crystal & symmetry & system & functional & remark & result \\
\hline
rhombohedral SbI3 & R-3 & sheet, 2 layers & PBE+D3(BJ) & doubtful & hole mass (harmonic mean over directions) 1.906 m_e \\
rhombohedral B$_2$CSe & R3m & 2D sheet, 1L & LAK & - & hole mass (harmonic mean over directions) 0.244 m_e \\
monoclinic ordered Sn$_{0.5}$Ge$_{0.5}$S & P2$_1$/m & 2D sheet, 1L & rev-vdW-DF2 & - & hole mass (harmonic mean over directions) 0.405 m_e \\
monoclinic BiSb$_3$Se$_2$Te$_4$ & Pm & - & rSCAN & - & hole mass (harmonic mean over directions) 0.073 m_e \\
monoclinic KLiNb$_2$O$_6$ & C2 & - & DFT-r2SCAN & doubtful & hole mass (harmonic mean over directions) 1.763 m_e \\
monoclinic Ge$_2$N$_4$Sn & P2$_1$/m & - & DFT-PBEsol & doubtful & hole mass (harmonic mean over directions) 4.952 m_e \\
monoclinic Hf$_5$N$_6$O$_3$Zr & Cm & - & DFT-PBEsol & doubtful & hole mass (harmonic mean over directions) 1.208 m_e \\
α-quartz germanium(IV) oxide & P3$_2$21 & - & BLYP & doubtful & hole mass (harmonic mean over directions) 5.320 m_e \\
rhombohedral HgPbTe$_2$ & R3m & 2D sheet, 2 ML & PBE+D3(BJ) & - & hole mass (harmonic mean over directions) 0.504 m_e \\
B1 magnesium monosulfide & - & - & DFT-PBE & - & hole mass (harmonic mean over directions) 0.496 m_e; highest zone-centre vibration of the computed cell 292.3 cm⁻¹ \\
orthorhombic ordered Sn$_{0.5}$Si$_{0.5}$O$_2$ & Immm & - & r2SCAN+rVV10 & - & hole mass (harmonic mean over directions) 1.456 m_e \\
tetragonal AlIn$_4$P$_4$Sb & I$\bar{4}$ & - & DFT-PBEsol & - & hole mass (harmonic mean over directions) 0.150 m_e; shear modulus (Hill average) 31.94 GPa; Young's modulus (Hill average) 82.39 GPa; elastic constant C11 101.2 GPa; elastic constant C12 43.46 GPa \\